HISS gives a Si vacancy near the SiO$_{2}$/4H-SiC interface on the polar faces (model 3) (0.6 Å into the 4H-SiC from interface 1, the Si face, (0001), of 4H-SiC against SiO2, at a site bonded to 3 C + 1 O) (remark: one site in one model; the defect moves or rebonds away from this site; includes a wider rearrangement of the stack; its rebonding leaves an atom further out short of a bond; a broken-symmetry spin state; the same calculation in HSE06 missed its lab check) a +2/+1 CTL referenced to the 4H-SiC VBM of 1.34 eV and a +1/0 CTL referenced to the 4H-SiC VBM of 2.29 eV.
DFT (r2SCAN) gives a Si dangling bond (backed by three O) with added H near the interface of SiO2 on Si0.75Ge0.25(001) strained to Si (3.6 Å into the amorphous SiO2 from interface 2) (remark: one site in one model; shallow levels aren't counted; a lower structure may be missing) a stable charge from the valence band maximum to the conduction band minimum of Si$_{0.75}$Ge$_{0.25}$ of 0.00 e.
hybrid DFT (HSE06) gives a Cd dopant on an Al site in normal spinel magnesium aluminate (remark: a lower state may be missing; not checked against measurements) an emission FWHM at room temperature for electron capture in charge state 0 of 0.67 eV.
r2SCAN+rVV10//rev-vdW-DF2 predicts that the surface reaction SiH$_{3}$Cl* → SiH$_{3}$* + Cl* on NiSi (111), Ni/Si-terminated, carrying 1.9 Cp per nm² beforehand (1.54 nm² cell) (remark: the same calculation in rev-vdW-DF2 missed its lab check on clean surfaces' barriers; an adsorbed state may be short-lived) has an intrinsic activation energy of the surface step, from the adsorbed reactant of 0.17 eV.
DFT (PBEsol) gives Gd-doped m-HfO$_{2}$ (P21/c), 6.25 cat% Gd, with 1.56% compensating O vacancies (clamped to the polar phase's (001) plane at -1% biaxial strain, in its own lowest orientation, one quasi-random Hf30Gd2O63 cell) (remark: not checked against measurements) a film energy relative to the polar orthorhombic phase (Pca2_1) film of -32.8 meV per formula unit.
harmonic transition-state theory on rev-vdW-DF2 predicts that SiH$_{3}$CH$_{3}$* → CH$_{3}$* + SiH$_{3}$* on PF$_{3}$-precovered (4.3 nm⁻²) Co/Si-terminated CoSi(100) (1.17 nm² cell) (remark: this method missed its lab check on clean surfaces' barriers) has a log10 of the forward rate constant in s⁻¹ at 200 °C of -2.2, a log10 of the forward rate constant in s⁻¹ at 300 °C of 0.3, a log10 of the forward rate constant in s⁻¹ at 400 °C of 2.1, a log10(k$_{rev}$/s⁻¹) at 300 °C, per site at unit coverages of 1.6 and a log10 of the reactive sticking coefficient at 300 °C, neglecting site blocking by the layer of -7.0.
hybrid DFT (HSE06) gives the O–Si complex ($\mathrm{O_{i}}$–$\mathrm{Si_{Zr}}$) in monoclinic zirconia (charge -1, spin 1/2, about C1 symmetry, nucleus: Zr with 7 O at 2.08 to 2.21 Å, 3.28 Å from the atom with the most spin) (remark: this charge is never the stable one; the isotropic part lacks core polarization) a ⁹¹Zr anisotropic hyperfine coupling constant b (A∥ = a + 2b) of -0.73 MHz.
r2SCAN+rVV10 gives the band of the bend of OH bonded to two Zn (the lower in wavenumber of 2 such; one mode per cell) at the reacting site after the step O-H* + Si(OEt)4 → O-Si(OEt)3* + EtOH on OH-terminated amorphous InGaZnO$_{4}$ (6.9 OH nm⁻²) (1.2 nm² cell) (remark: one small patch, and a learned potential made the glass; the product may have lower forms) a weight of the assigned motion in the band of 52 %.
optB88-vdW//rev-vdW-DF2 predicts that SiH3OCH3 adsorbed on Si-terminated HfSi(210) (axes b < c < a) (remark: the same calculation in rev-vdW-DF2 missed its lab check) has a binding energy to the surface (negative if bound) of -1.64 eV and a formation energy w.r.t. CH$_{4}$(g) + H$_{2}$O(g) + SiH$_{4}$(g) + H$_{2}$(g) of -1.23 eV.
DFT (PBEsol) predicts that the band of the O-H stretch of weakly hydrogen-bonded OH bonded to Si (one mode per cell) at the reacting site before the step O-SiMe3* + InMe3 → O-InMe2* + SiMe4 (earlier: SiMe3(NMe2) binds at O-H and loses NMe2 as HNMe2) on (101) surface of α-cristobalite SiO$_{2}$ with 4.9 Q³ silanols/nm² (1.6 nm² cell) (remark: not checked against measurements) has an infrared intensity I$_{⊥}$ (per cell, field perpendicular to the surface plane) of 0.6 km/mol.
binary-encounter-Bethe (BEB) theory on G0W0 levels//ωB97X-D3(BJ) predicts that gaseous NEt3 (name: triethylamine) (remark: not checked against measurements) has an electron-impact TICS at 10 eV of 0.293 Å², an electron-impact TICS at 12 eV of 0.627 Å², an electron-impact TICS at 15 eV of 2.48 Å², an electron-impact TICS at 20 eV of 7.04 Å², an electron-impact TICS at 30 eV of 13.8 Å² and an electron-impact TICS at 50 eV of 19.3 Å².
r2SCAN+rVV10 predicts that one Ar atom in Ta$_{3}$N$_{5}$ glass (at one cell's lowest site, centred 2.61 Å from the nearest atom of the undisturbed glass, closest contact Ar to N 2.70 Å, at rest) (remark: a learned potential made the glass; bonds of the glass change) has a highest harmonic frequency of the guest (host atoms fixed) of 220 cm⁻¹, a 2nd highest harmonic normal-mode frequency of the gas species with the glass network fixed of 190 cm⁻¹ and a 3rd highest harmonic vibrational wavenumber of the guest in the rigid glass of 140 cm⁻¹.
r2SCAN+rVV10 predicts that monoclinic (P21/c) HfO2 with Al on 3.12% of the cation sites, Sc on 3.12% of the cation sites and compensating vacancies on 1.56% of the O sites (stress-free, one quasi-random Hf30AlScO63 cell) has a ρ of 9.810 g/cm3 and an effective polar phonon frequency ω$_{eff}$ of 345 cm⁻¹.
hybrid DFT (HSE06) predicts that Ca on Ga's site next to Hf on Ga's site in beta-Ga2O3 [C2/m] (in its lowest form at each charge) (remark: not checked against measurements) has a formation energy change ΔE$_{form}$ of the defect in charge state 0 for a -1.5% hydrostatic change in cell volume of 351 meV, a formation energy change ΔE$_{form}$ of the defect in charge state 0 for a +1.5% hydrostatic change in cell volume of -345 meV, a change in defect formation energy at -2% biaxial strain in the (001) plane for charge state 0 of 668 meV, a change in defect formation energy at +2% biaxial strain in the (001) plane for charge state 0 of -692 meV, a formation energy change ΔE$_{form}$ of the defect in charge state 0 (uniaxial stress ∥ [100], -1% strain) of 74 meV and a formation energy change ΔE$_{form}$ of the defect in charge state 0 (uniaxial stress ∥ [100], +1% strain) of -73 meV.
PBEsol on HSE06 geometries gives an Ag dopant on a Ge site in rutile germanium dioxide (charge 0, spin 1/2, about D2h symmetry, nucleus: Ag with 6 O at 1.96 to 2.05 Å, part of the defect and with the most spin) (remark: transition-metal guests' couplings missed their lab check; the orbital term is left out, and may be large) a (A$_{∥}$ − A$_{iso}$)/2 for ¹⁰⁷Ag of -26.6 MHz.
optB86b-vdW on r2SCAN geometries gives a Be dopant on a W site in tungsten disilicide [No. 139] (remark: not checked against measurements; may not be converged with the cell's size) a dissolution energy of Be with elemental bulk Be and W as reference states of 3.42 eV.
HSE06 on r2SCAN geometries gives a Ga atom (bonded to 5 O; 3.26 Å from the defect) at interstitial H (charge -1; as a hydroxyl; nearest metals Ga at 2.5 Å, In at 2.6 Å, In at 2.6 Å, Ga at 2.6 Å and In at 3.1 Å) in amorphous In-Ga-Zn oxide (In:Ga:Zn = 3:1:1) (remark: such values missed their lab check; a learned potential made the glass; metals trap two of the electrons, and in HSE06 such forms are almost never as stable as charge +1) a nuclear quadrupole coupling constant C_Q of ⁷¹Ga of -24.4 MHz.
optB86b-vdW on r2SCAN geometries predicts that Sn on Au's site in AuAl2 [Fm-3m] (rich limits set by the pure elements or spontaneous vacancies, ignoring other compounds) (remark: not checked against measurements) has a Sn impurity formation energy in the Au-rich limit, referenced to bulk Sn of 2.12 eV and a Sn impurity formation energy in the Al-rich limit, referenced to bulk Sn of 0.80 eV.
LAK on r2SCAN geometries gives a Zn atom (bonded to 4 O and 1 H; to 4 O without the defect; 1.75 Å from the defect) at an O vacancy holding one H (charge -1; as H on metal; the missing O was bonded to 1 Ga and 2 Zn; nearest metals Zn at 1.6 Å, Ga at 1.7 Å, Zn at 2.1 Å, Zn at 3.2 Å and Ga at 3.3 Å) in amorphous indium gallium zinc oxide with an atomic ratio of In:Ga:Zn = 1:1:2 (remark: such values missed their lab check; a learned potential made the glass; it may ionize in a larger cell; metals trap two of the electrons, and in HSE06 such forms are almost never as stable as charge +1) a ⁶⁷Zn NMR quadrupolar coupling parameter C_Q of -8.3 MHz.
DFT (r2SCAN) gives the 11 O atoms (those within 4 Å of the defect) at an O vacancy holding one H (charge +1; as H on metal; the missing O was bonded to 2 In and 1 Ga; nearest metals Ga at 1.9 Å, In at 2.1 Å, In at 2.4 Å, Ga at 3.0 Å and In at 3.1 Å) in amorphous In-Ga oxide (In:Ga = 2:1) (remark: not checked against measurements; a learned potential made the glass; without the cell's charged background, about 0.2 eV higher per unit of positive charge) an initial-state contribution to the mean oxygen 1s binding-energy shift from the same atoms in the absence of the defect of 0.22 eV.
PBEsol ΔSCF on r2SCAN+rVV10 geometries predicts that a surface W atom (bonded to 10 W, and to 2 C and Ru of the adsorbate; level with the adsorbate-free surface's top heavy atom) beside intact adsorbed (2,4-dimethylpentadienyl)(ethylcyclopentadienyl)ruthenium on pristine W(110) (coverage 0.88 per nm²) (remark: its lab check passed, but had no case like this; partly dissociated, with a bond stretched by over 18%) has an E$_{B}$(W 4f7/2) (E$_{F}$ = 0, calibrated to one experimental line) of 31.29 eV and an E$_{B}$(W 4f7/2) − E$_{B}$(substrate W 4f7/2) of -0.10 eV.
PBEsol ΔSCF on HSE06 geometries gives an O atom (bonded to 2 In at 2.07 to 2.11 Å and 1 W at 2.22 Å; bonded to the added W; 6.0 Å into the amorphous InGaZnO4 from the other interface) at W on Ga's site with added H (charge +4; 6.8 Å into the amorphous InGaZnO4 from the interface) in a stack of non-crystalline SiO$_{2}$ layer over a non-crystalline InGaZnO$_{4}$ underlayer (remark: atoms' shifts narrowly missed their lab check; one small model of the interface; includes a wider rearrangement of the stack; an unsure alignment) a change in the same atom's O 1s binding energy on introducing the defect of 1.03 eV, a contribution of initial-state effects to the oxygen 1s XPS shift compared with the same atom without the defect of 1.03 eV and a core-hole screening contribution to the O 1s shift with respect to the same atom in the absence of the defect of 0.00 eV.
hybrid DFT (HSE06) gives the Cu–Y complex ($\mathrm{Cu_{i}}$–$\mathrm{Y_{Hf}}$) in monoclinic hafnium oxide [No. 14] (in its lowest form at each charge) (remark: not checked against measurements) a (+1/0) donor level above the valence band of 2.73 eV, a rate of change with pressure of E$_{T}$ − E$_{V}$ for the (+1/0) level of -11 meV/GPa and a linear pressure coefficient of E$_{CBM}$ − ε(+1/0) of 12 meV/GPa.
transition-state theory on r2SCAN+rVV10 gives one CO2 molecule in GeSe$_{2}$ glass (at one cell's bottleneck, centred 1.75 Å from the nearest atom of the undisturbed glass, closest contact C to Se 2.99 Å) (remark: not checked against measurements; a learned potential made the glass; counted from a lower form of the glass; uncertain by an order of magnitude or more; a real film may be far more permeable) a log₁₀[P/(mol m⁻¹ s⁻¹ Pa⁻¹)] (that cell, dilute gas, 200 °C) of -25.3 and a log₁₀[P/(mol m⁻¹ s⁻¹ Pa⁻¹)] (that cell, dilute gas, 400 °C) of -22.3.
ωB97M-V/SMD//B3LYP-D4 with no outer waters predicts that the aqueous conversion of [TiO(C2H6O2)(H2O)3]²⁺ (distorted octahedral, singlet, ligand bound by 2 alcohol OH, protonated at coordinated alcohol O ×2) to [Ti(C2H5O2)(OH)(H2O)3]²⁺ (octahedral, singlet, ligand bound by 1 alcohol O and 1 alcohol OH, protonated at coordinated alcohol O) (balanced by liquid water; ligand, in any protonation state: ethylene glycol) (remark: not checked against measurements) has a standard Gibbs free energy change at 25 °C of 3.8 kJ mol⁻¹.
DD-r2SCAN gives the F self-interstitial in fluorite calcium fluoride (net spin 0 μB at charge +1 and 1 μB at charge 0) (remark: the spin is unsure; may be a broken-symmetry spin state; one vibration describes it poorly; from an extrapolated curve; such barriers missed their lab check, and real ones can be far lower) a ΔE$_{b}$ for hole capture, q = 0 (classical, from potential energy curves along the configuration coordinate) of 0.00 eV and an E$_{b}$ (Marcus), hole capture, q = 0 of 0.03 eV.
r2SCAN on HSE06 geometries gives the Ti–Ga complex ($\mathrm{Ti_{Hf}}$–$\mathrm{Ga_{Hf}}$) in HZO [No. 7] (polar orthorhombic phase, Hf and Zr in alternate (001) planes, charge 0, spin 1/2, about C1 symmetry, nucleus: Ti with 7 O at 1.85 to 2.38 Å, part of the defect, 1.85 Å from the atom with the most spin) (remark: transition-metal guests' couplings missed their lab check; a lower, rearranged state exists; much of the isotropic part may be the PAW potential's error; the orbital term is left out, and may be large; in a test radical the isotropic part was over 25% off the all-electron value) a ⁴⁷Ti Fermi contact term a$_{iso}$ of 5.77 MHz.
r2SCAN molecular dynamics gives one impact of a neutral 25 eV Ar atom on H/Si(100)-(2×1) at 1 ML, one H on every dimer atom, with 6.8 per nm² of the H exchanged for F (incident along the normal, aimed at a point 0.1 Å from the highest Si atom, on a line that passes 0.59 Å from F 1.5 Å above the top and 0.10 Å from Si at the top, slab at 0 K, depths below the host's highest atom, negative above it) (remark: one trajectory, not a mean) a kinetic energy of the projectile at t = 42.3 fs of 4.29 eV, a kinetic energy of the projectile at t = 61.7 fs of 0.87 eV, a kinetic energy of the projectile at t = 101.8 fs of 0.38 eV, a kinetic energy of the projectile at t = 141.9 fs of 0.52 eV, a kinetic energy of the projectile at t = 210.9 fs of 0.79 eV and a kinetic energy of the projectile at t = 243.9 fs of 0.79 eV.
G0W0@ωB97X-D3(BJ)//ωB97X-D3(BJ) predicts that gaseous OsOCl4 (name: tetrachlorooxoosmium) (remark: not checked against measurements) has a BE of occupied level 1 (levels counted from the highest, degeneracies grouped) of 10.4 eV, a BE of occupied level 2 (levels counted from the highest, degeneracies grouped) of 11.0 eV, a BE of occupied level 3 (levels counted from the highest, degeneracies grouped) of 11.8 eV, a BE of occupied level 4 (levels counted from the highest, degeneracies grouped) of 12.4 eV, a BE of occupied level 5 (levels counted from the highest, degeneracies grouped) of 13.3 eV and a BE of occupied level 6 (levels counted from the highest, degeneracies grouped) of 13.8 eV.
LAK on r2SCAN geometries gives an O atom (bonded to 2 In, 1 Ga and 1 Zn; 2.55 Å from the defect) at interstitial H (charge -1; as H on metal; nearest metals Zn at 1.9 Å, Ga at 2.0 Å, In at 2.1 Å, In at 3.1 Å and In at 3.1 Å) in amorphous indium gallium zinc oxide with an atomic ratio of In:Ga:Zn = 10:1:1 (remark: such values missed their lab check; a learned potential made the glass; usually not the lowest form at this charge) a nuclear quadrupole coupling constant C_Q of ¹⁷O of 3.38 MHz.
optB88-vdW//rev-vdW-DF2 gives Si$_{3}$H$_{8}$* → SiH$_{3}$SiH$_{2}$* + SiH$_{3}$* on Cl-precovered, Si-terminated Mo$_{3}$Si(110) (8.9 Cl/nm²) (1.35 nm² cell) (remark: the same calculation in rev-vdW-DF2 missed its lab check on clean surfaces' barriers; the layer rearranges into a higher form than its reference, and a lower one may exist; DFT didn't follow the whole path; it binds differently on the clean surface) a coverage-induced shift of the transition-state energy from its clean-surface value, both relative to the gas phase of 3.72 eV.
r2SCAN-D4//ωB97X-D3(BJ) predicts that gaseous RhH(SH)Cl3 (remark: the singlet is spin-contaminated, so the true gap may be twice this; a species has a lower, rearranged form) has a ΔE(triplet → singlet) of 3.3 kJ mol⁻¹.